First-principles data

Q: What does DFT (r2SCAN) give for Cu₂Pt₄Fe₃ [C2/m, monoclinic]?
A: The log moment slope with log volume is 0.30 and the hydrostatic bulk modulus is 205 GPa.

Q: What does DFT (r2SCAN) give for Sr3Au2P4 [C2/m]?
A: The wavelength (dip in reflectance) is 400 nm and the reflectance (dip in reflectance) is 34 %.

Q: What does DFT (r2SCAN) give for Cu₄BaSbAs₂ [P4/mmm, tetragonal]?
A: The nearest neighbours (Cu–As) is 2.40 Å, the nearest neighbours (Cu–Sb) is 2.65 Å and the nearest neighbours (Ba–As) is 3.44 Å.

Q: What does DFT (r2SCAN) give for Ru₂MnHf [Fm-3m, cubic]?
A: The interband ε2 (0.5 eV) is 92, the interband ε2 (0.75 eV) is 66, the interband ε2 (1 eV) is 56, the interband ε2 (1.25 eV) is 41, the interband ε2 (1.5 eV) is 26 and the interband ε2 (2 eV) is 20.

Q: What does r²SCAN+U give for FeBi₂Ra₃O₉ [P-3m1, trigonal]?
A: The sizes of spin moments (with spin-orbit coupling, Fe) is 3.91 μB.

Q: What does hybrid DFT (HSE06) give for Ti₃Ga₈Sr₃O₂₀ [P-1, triclinic]?
A: The theoretical least direct gap is 1.63 eV.

Task: estimate the r²SCAN+U result for Co₄Cu₃AgO₁₂ [Im-3, cubic].
Answer: mean Bader basin volume (Ag) 13.0 Å³, mean Bader basin volume (Cu) 8.2 Å³, mean Bader basin volume (Co) 6.9 Å³ and mean Bader basin volume (O) 9.4 Å³

Q: What does DFT (r2SCAN) give for Ag2InGa2 [C2/m]?
A: The states at the Fermi level per eV per atom of its element (Ag 4d) is 0.053, the states at the Fermi level per eV per atom of its element (In 5s) is 0.12, the states at the Fermi level per eV per atom of its element (In 5p) is 0.33, the states at the Fermi level per eV per atom of its element (Ga 4s) is 0.077 and the states at the Fermi level per eV per atom of its element (Ga 4p) is 0.35.

Q: What does DFT (r2SCAN) give for Y₁₃La₃O₂₄ [C2, monoclinic]?
A: The bulk modulus is 141 GPa.

Q: What does r²SCAN+rVV10 give for Cs2LiCl3 [Cmcm]?
A: The electron density of states mass is 0.48 m_e, the effective density of conduction states at 300 K is 8.3e+18 per cm³, the distance to the next conduction band is 0.20 eV, the hole mass is 3.5 m_e, the hole density of states mass is 5.1 m_e and the effective density of valence states at 300 K is 2.9e+20 per cm³.

Q: What does DFT (r2SCAN) give for Hf2Fe2Si2C [C2/m]?
A: The net magnetic moment is 0.00 μB/atom.

Task: estimate the DFT (r2SCAN) result for MgNi [P63/mmc].
Answer: wavelength (dip in reflectance) 460 nm and reflectance (dip in reflectance) 42 %

Q: What does r²SCAN+rVV10 give for CsAgCaCl4 [P21/m]?
A: The theoretical band gap is 3.98 eV.

Q: What does DFT (r2SCAN) give for ZnGe2F6 [C2/c]?
A: The energy above hull is 111 meV/atom, the cohesive energy is 3.86 eV/atom and the density is 4.04 g/cm³.

Task: estimate the DFT (r2SCAN) result for ZnNi₂MnN [P4/mmm, tetragonal].
Answer: electrons per atom (filled shells, N 2p) 4.4 and band centre from the Fermi level (filled shells, N 2p) -6.55 eV

Task: estimate the r²SCAN+rVV10 result for C24H24N10O2Pd [P-1].
Answer: mean electron effective mass 1.60 m_e

Q: What does DFT (r2SCAN) give for Pd₇Ca₃P₄ [C2/m, monoclinic]?
A: The volume is 16.8 Å³/atom.

Q: What does r²SCAN+U give for SrMoF5 [C2/c]?
A: The electron density of states mass is 6.5 m_e, the effective density of conduction states at 300 K is 4.2e+20 per cm³, the distance to the next conduction band of its spin is 0.26 eV, the hole density of states mass is 22 m_e, the effective density of valence states at 300 K is 2.6e+21 per cm³ and the distance to the next valence band of its spin is 0.23 eV.

Task: estimate the DFT (r2SCAN) result for AgCoLa₂C [P4/mmm, tetragonal].
Answer: formation energy -0.25 eV/atom

Task: estimate the r²SCAN+rVV10 result for C₈H₂₂N₈NiO₁₀ [P-1, triclinic].
Answer: site moments (Ni) 1.68 μB

Task: estimate the r²SCAN+U result for In₅Ce₂Cl₁₂ [C2/m, monoclinic].
Answer: net magnetic moment 0.00 μB/atom

Task: estimate the DFT (r2SCAN) result for HfRh5Ga4 [P4/mmm].
Answer: states at the Fermi level 0.28 per eV per atom

Q: What does r²SCAN + SOC give for Zn₂Ir₂FeMnTa₂ [P-4m2, tetragonal]?
A: The magnetic anisotropy constant is -4.37 MJ/m³, the magnetic anisotropy energy is -1.6 meV per magnetic atom and the spin magnetisation is 0.15 T.

Task: estimate the DFT (r2SCAN) result for TbNaSi₂O₆ [P2₁/c, monoclinic].
Answer: hole mass (at 18° from [10−1]) 4.0 m_e, hole mass (at 2° from [101]) 6.2 m_e and hole mass (along b) 17 m_e